First-principles data

BeAl2SiN4(010) (space group Pc) by r²SCAN+rVV10 => electron affinity (semilocal DFT) 0.58 eV, VBM depth below vacuum (semi-local functional) 6.27 eV
Bi4As2Se3(0001) (space group P-3m1) by r²SCAN+rVV10 => electron affinity (semilocal DFT) 5.07 eV, VBM depth below vacuum (semi-local functional) 5.56 eV